Computed values

Within DFT-LDA, Sc3CoC4 in Immm is found to have a DOS near E_F (about ±0.2 eV) of 0.381 states/eV per atom.

Fe2CoMn in P4/mmm was studied in DFT-LDA, where its DOS near E_F (about ±0.2 eV) equals 1.550 states/eV per atom, its mean magnitude of the group velocity on the Fermi surface equals 2.863 10⁵ m/s and its largest local magnetic moment (spin contribution) equals 0.001 μ_B.